Calculations on an O atom (bonded to 2 In and 2 Zn; 3.53 Å from the defect) at interstitial H (charge -1; as a hydroxyl; nearest metals Ga at 2.5 Å, In at 2.7 Å, In at 2.9 Å, In at 2.9 Å and Zn at 3.0 Å) in InGaZnO4 in the amorphous phase with DFT (r2SCAN) (remark: not checked against measurements; a learned potential made the glass; it may ionize in a larger cell; metals trap two of the electrons, and in HSE06 such forms are almost never as stable as charge +1; includes a lasting rearrangement of the glass; without the cell's charged background, about 0.2 eV higher per unit of positive charge; with the core hole its sign may differ) yield an initial-state O 1s core-level shift (CLS) from the mean O binding energy in the defect-free film of 0.34 eV and a defect-induced initial-state shift in the O 1s binding energy of the same atom of -0.02 eV. With DD-PBE0, we obtain for the +2 charge state of the peroxide created when holes self-trap in amorphous 3:1:2 In-Ga-Zn oxide (on atoms within a few Å of an O site at the top of the valence band, originally bonded to Zn at 1.95 Å, Zn at 2.00 Å, In at 2.08 Å, Zn at 2.39 Å) (remark: a learned potential made the glass; not checked against measurements, and a related check on crystals missed; a single hole may be bound too weakly; one site in one model) an effective Hubbard correlation energy U of the defect of -1.60 eV. Calculations on osmium replacing rhodium at the intrinsic stacking fault on the (111) plane in Rh (Fm-3m) with DFT (r2SCAN) yield a QTAIM charge of Os in the site adjacent to the fault plane of 0.17 e, a distance between osmium and its closest atom, for Os on the site nearest the fault plane of 2.665 Å, a Q_Bader(Os), far from the fault of 0.18 e, a dNN(Os) far from the fault of 2.668 Å and a relaxation volume far from the fault of 0.2 Å³. With RPBE//r2SCAN+rVV10, we obtain for the etch step (*O)2SnF2 + H2O(g) → (*O)SnF2(OH) + *OH (H2O breaking the Sn-O back bond; once the site has reacted with 1 HF; Sn in place of the reacting Si atom; the site also has a dative bond to *OH) on α-cristobalite SiO2(101) surface with 4.9 single silanols/nm² (computational cell spanning 1.63 nm² in the surface plane) (remark: not checked against measurements; other bonds change too) a product energy relative to the separated reactants at the best site found of -0.13 eV. Calculations on NbSe3 (P21/m) (r2SCAN structure, axes b < a < c) with LAK + Boltzmann transport with a constant relaxation time (remark: the same calculation in r2SCAN missed its lab check on Hall coefficients for a constant mean free path; without dispersion, so weakly bound layers or chains may lie too far apart; so anisotropic that a polycrystal's value can lie far from the mean; numerically unsure, as it hardly conducts in one direction) yield an ordinary RH at 295 K (low-field limit, directional average, negative if electron-like) of -34.8 ×10⁻¹⁰ m³/C. Calculations on a single Cu adatom on one layer of pseudomorphic Au on Ru(0001) with transition-state theory on RPBE with r2SCAN+rVV10's prefactor (remark: not checked against measurements; the added element's arrangement is assumed; only a scale, as the barrier is under 3 kT) yield a rate constant k_hop(25 °C) per path, easiest direction of 3.4e+11 s⁻¹, a rate constant k_hop(100 °C) per path, easiest direction of 4.9e+11 s⁻¹, a rate constant k_hop(250 °C) per path, easiest direction of 7.4e+11 s⁻¹ and a rate constant k_hop(400 °C) per path, easiest direction of 9.4e+11 s⁻¹. Calculations on octafluorocyclobutane adsorbed on a free sheet of graphene (coverage 0.77 per nm², intact) with r2SCAN+rVV10 yield a Q_Bader(adsorbate), net of -0.03 e and a change in surface work function due to the adsorbate of -0.03 eV. With PBEsol on HSE06 geometries, we obtain for the P_Si-Va_Si complex in 4H-SiC (4H polytype, charge 0, spin 3/2, on the hexagonal site of Si and the quasi-cubic site of Si, about Cs symmetry, nucleus: C with 3 Si at 1.84 Å, 3.38 Å from the atom with the most spin, mean of 2 alike) a carbon-13 contact hyperfine coupling of 34.5 MHz, a dipolar part of the ¹³C hyperfine interaction, (A∥ − A_iso)/2 of 16.5 MHz and a spin-up minus spin-down electron count in the atom's Voronoi cell of 0.579 electrons. Calculations on a Si dangling bond back-bonded to three Si atoms near the HfSiO4/Si(001) interface (depth 0.6 Å in the Si, lower (001) face against HfSiO4, interface 2) with DFT (r2SCAN) (remark: one site in one model; the same calculation in HSE06 failed its lab check) yield a defect level (0/-1) above EV of silicon of 0.60 eV. With r2SCAN with HSE06 band edges, we obtain for a Ga_Ti center in tetragonal perovskite BaTiO3 (remark: the perfect host is probably unstable at 0 K; this method missed its lab check) a maximum stable charge state, q_max of 1 e and a lowest stable defect charge state of -1 e. With B2GP-PLYP-D3(BJ)//ωB97X-D3(BJ), we obtain for gaseous As(CF3)2 (name: bis(trifluoromethyl)arsenic) (remark: not checked against measurements) a vertical ionization energy of 10.23 eV, an ionization energy (adiabatic, cation rearranged) of 8.95 eV, an E(neutral) − E(anion) with both at the neutral equilibrium geometry of 2.32 eV, an EA (adiabatic) of 2.55 eV and an E(neutral) − E(anion) at the anion's equilibrium geometry of 2.75 eV. With ωB97X-D3(BJ), we obtain for the gas-phase reaction Al(CH3)3 + SiH3NHSiH3 → Al(N(SiH3)2)(CH3)2 + CH4 (second reactant: a molecular model of an imide bridge; surface modeled: silicon nitride) an Al–N internuclear separation for the new bond in the first-listed product of 1.80 Å, an Al-N Mayer BO (bond formed, product 1) of 1.03, a Hirshfeld atomic charge of aluminum in product 1 of 0.61 e, a H-C bond length in the second product (bond formed by the reaction) of 1.10 Å and a Mayer bond order (MBO) of the newly formed H–C bond in the second product of 1.00. Calculations on a Co_i center in Ta (P42/mnm) with RPBE on r2SCAN geometries (remark: not checked against measurements) yield an E_sol(Co) vs. bulk Co of 1.26 eV. Calculations on an O vacancy with 2 La in place of 2 Hf beside it (charge +2; 1.0 Å into the monoclinic HfO2 from the interface; nearest its centre are La at 1.7 Å, La at 1.8 Å and O at 2.1 Å) in a stack of layer of (001)-oriented m-HfO2 with an amorphous SiO2 underlayer with PBEsol on HSE06 geometries (remark: atoms' shifts narrowly missed their lab check; one small model of the interface) yield an initial-state O 1s binding energy shift due to the defect, for a single atom 2.1 Å from the defect centre of 0.55 eV, an initial-state O 1s binding energy shift due to the defect, for a single atom 2.5 Å from the defect centre of 0.71 eV, an initial-state O 1s binding energy shift due to the defect, for a single atom 2.6 Å from the defect centre of 0.39 eV, an initial-state O 1s core-electron binding energy shift (ΔCEBE) induced by the defect on one atom lying 2.8 Å from its centre, the 3rd of 3 classes at that radius from highest to lowest value of 0.29 eV, a defect-induced O 1s XPS binding energy shift in the initial-state approximation for an atom located 2.8 Å from the center of the defect, ranked 2nd of the 3 types there in descending order of value of 0.75 eV and an initial-state contribution to the defect-induced O 1s binding-energy shift ΔEB of an individual atom 2.8 Å from the defect center (algebraically largest of 3 distinct shifts at that distance) of 1.33 eV. Calculations on the O site occupied by N in a stack of amorphous Al2O3 between two W(110) contacts with an extra 6.2 O per nm² (interface 1, 1.2 Å from the electrode's outermost plane, site bonded to 1 Al and 3 W, 8.8×10¹³ /cm²) with hybrid DFT (HSE06) (remark: one site in one model; unstable Bader basins) yield a number of electrons donated to the metal gate by the defect, Bader partitioning of -0.29 and a Q_Bader(N) of -1.76 e. Calculations on the L12 Al3Sc(111) / one sheet of graphene / L12 Al3Sc(111) junction (listed from the bottom up, matched at 3:16:3 surface cells, strained by up to 0.9%, each crystal's close-packed rows turned from the last one's by 30° then 30°, the two leads aligned, taking the sheet's zigzag rows) with LAK + Landauer transport (remark: the same calculation in r2SCAN missed its lab check on sharp joins of pure metals; an idealized interface) yield a resistance–area product (RA) of 39.4 fΩ m², a mean probability of electron backscattering at the interface of 95.6 % and a G/A (Landauer) of 0.02428 ×10¹⁵ S/m².